First-principles data

| Compound | Space group | System | Theory | Remark | Result |
|---|---|---|---|---|---|
| RuTiPb2O6 | P4/mmm | - | GGA-PBE | doubtful | N(E) within ~0.2 eV of E_F 0.406 states/eV per atom; DOS spin polarization near E_F 8.73 %; largest on-site spin moment 0.182 Bohr magnetons |
| PtCo2Fe | Pmm2 | - | LDA | - | N(E) within ~0.2 eV of E_F 0.991 states/eV per atom; DOS spin polarization near E_F -43.19 %; largest on-site spin moment 2.606 Bohr magnetons |
| AlB3N2As2 | P3m1 | external pressure of 1 GPa | GGA-PBE | - | N(E) within ~0.2 eV of E_F 0.153 states/eV per atom |
| WSbI | P-6m2 | - | LDA | - | N(E) within ~0.2 eV of E_F 0.862 states/eV per atom |
| NbVC2 | P-6m2 | - | GGA-PBE | - | N(E) within ~0.2 eV of E_F 0.529 states/eV per atom; average electron speed at the Fermi level 4.077 10⁵ m/s |
| V3B4 | Immm | (001)-plane biaxial strain: +1.6%, cell clamped out of plane | GGA-PBEsol | - | N(E) within ~0.2 eV of E_F 0.429 states/eV per atom; energy relative to the unstrained structure 9.154 meV atom⁻¹; average in-plane normal stress (+ tensile, − compressive) 10.86 GPa |
| Ti3ZrSi3Ge | Pm | +2.4% biaxial strain parallel to (001) | r²SCAN | - | N(E) within ~0.2 eV of E_F 0.285 states/eV per atom; energy relative to the unstrained structure 14.83 meV atom⁻¹; average in-plane normal stress (+ tensile, − compressive) 6.192 GPa |
| InCe3 | Pm-3m | - | GGA-PBEsol | - | N(E) within ~0.2 eV of E_F 3.292 states/eV per atom; average electron speed at the Fermi level 1.244 10⁵ m/s; DOS spin polarization near E_F 34.01 %; largest on-site spin moment 0.584 Bohr magnetons |
| TaNbN2 | P4/mmm | - | SCAN | doubtful | N(E) within ~0.2 eV of E_F 0.427 states/eV per atom |
| NbMoSe2Te2 | - | sheet | r²SCAN+rVV10 | - | N(E) within ~0.2 eV of E_F 0.428 states/eV per atom |
| LaCa2CP | P4mm | +1.5% biaxial strain parallel to (001) | WC | - | N(E) within ~0.2 eV of E_F 0.116 states/eV per atom |
| Hf3SrO6 | P4/mmm | in the SrTi3O6 lattice | PBEsol+U | - | N(E) within ~0.2 eV of E_F 0.450 states/eV per atom |